Computed values

PET-OMat-S (machine-learned potential) run on Sc₆TeS₄ (space group C2/m) finished: elastic Debye temperature θD = 393.9 K
SevenNet-l3i5 (machine-learned potential) run on TiVN₂ (space group P4/mmm) finished: elastic Debye temperature θD = 616.1 K
SevenNet-0 (machine-learned potential) run on SrNb₂O₆ (space group Pbam) finished: elastic Debye temperature θD = 421.3 K
DFT (PBEsol) run on SrZn₃ (space group R3̄m) finished: elastic Debye temperature θD = 252.3 K
DFT (PBEsol) run on WMo₂Al₈ (space group C2/m) finished: elastic Debye temperature θD = 574.1 K
DFT (PBEsol) run on Ba2IrPdIn4 (space group Amm2) finished: elastic Debye temperature θD = 194.3 K
PET-OMat-S (machine-learned potential) run on Mn₄FeRh₇Si₄ (space group P4̄3m) finished: elastic Debye temperature θD = 374.6 K
DFT (PBEsol) run on Pb₅SSe₂Te₂ (space group Immm) finished: elastic Debye temperature θD = 184.9 K
PET-OMat-S (machine-learned potential) run on Ag₈CuSn₂ (space group C2/m) finished: elastic Debye temperature θD = 160.2 K
SevenNet-0 (machine-learned potential) run on CuAgBiO₃ (space group Pc) finished: elastic Debye temperature θD = 203.7 K
DFT (PBEsol) run on RbKNaSb (space group P3̄m1) finished: elastic Debye temperature θD = 174.2 K
PET-OMat-S (machine-learned potential) run on Ag₂FeSnS₄ (space group Pmn2₁) (remark: not the ground state) finished: elastic Debye temperature θD = 215.6 K
DFT (PBEsol) run on MgPbSSe (space group P2/m) finished: elastic Debye temperature θD = 268.5 K
DFT (PBEsol) run on Zr₃ZnO (space group Cmcm) finished: elastic Debye temperature θD = 425.1 K
DFT (PBEsol) run on TiRu₆Si₅ (space group Cmmm) finished: elastic Debye temperature θD = 521.2 K
DFT (PBEsol) run on ZrPtGa₂ (space group Pnma) finished: elastic Debye temperature θD = 353.3 K
rigid-ion Morse (force field) run on BaSrAl₄O₈ (space group P1) finished: elastic Debye temperature θD = 414.9 K
DFT (PBEsol) run on ordered La₂S₀.₅Se₂.₅ (space group Immm) finished: elastic Debye temperature θD = 214.2 K
HSE06 hybrid DFT run on Cu₄Al₃ (space group R3) finished: elastic Debye temperature θD = 416.3 K
SevenNet-l3i5 (machine-learned potential) run on Pt₂Co₅Al₇ (space group P2/m) finished: elastic Debye temperature θD = 371.5 K
DFT (PBEsol) run on NaAlSnPbO6 (space group R3) finished: elastic Debye temperature θD = 473.5 K
r2SCAN meta-GGA run on BaAlGa₃O₇ (space group P6₃) finished: elastic Debye temperature θD = 540.2 K
r2SCAN meta-GGA run on Pb₆Se₅S (space group P6̄2m) finished: elastic Debye temperature θD = 191.2 K
PET-OMAD-S (machine-learned potential) run on W₂AlInO₈ (space group Pmmm) finished: elastic Debye temperature θD = 469.9 K
DFT (PBEsol) run on Sr₃Cu₂O₅ (space group Immm) finished: elastic Debye temperature θD = 459.0 K
rigid-ion Morse (force field) run on SrMg₅O₆ (space group C2/m) finished: elastic Debye temperature θD = 643.9 K
HSE06 hybrid DFT run on Rh₃Pb (space group Fmmm) finished: elastic Debye temperature θD = 244.5 K
PET-OMat-S (machine-learned potential) run on Hf₂PtPb (space group P4/mmm) finished: elastic Debye temperature θD = 158.5 K
PET-OMat-S (machine-learned potential) run on Co₅Si₃ (space group Cmmm) finished: elastic Debye temperature θD = 605.5 K
DFT (PBEsol) run on W₂RuPt (space group I4/mmm) finished: elastic Debye temperature θD = 417.6 K
DFT (PBEsol) run on Sc₅Fe (space group P1̄) finished: elastic Debye temperature θD = 364.0 K
DFT (PBEsol) run on TiPdNiAu (space group I-4m2) finished: elastic Debye temperature θD = 347.6 K